We ran derived from r2SCAN and from AFQMC on cohesion (with the RPA's size correction) on AlBO$_3$ (space group C2/c, No. 15) and found that its cohesive energy per volume by AFQMC is 0.873 eV/Å³.
We ran derived from r2SCAN and from AFQMC on cohesion (with the RPA's size correction) on chalcopyrite BeN$_2$Si and found that its cohesive energy per volume by AFQMC is 0.709 eV/Å³.
When BeB2O4 (space group P21/m) is calculated with derived from r2SCAN and from AFQMC on cohesion (with the RPA's size correction), the cohesive energy per volume by AFQMC is 0.914 eV/Å³.